Calculated properties

## InGaPAs (P-4m2), +1.5% biaxial strain in the (001) plane, other dimensions held
PBE0@PBE results
calculated lowest direct bandgap: 1.641 eV

## Sr₂ZnS₃ (Pnma, #62), under biaxial strain of -2.4% in the (001) plane
HSE06@PBE results
calculated lowest direct bandgap: 3.552 eV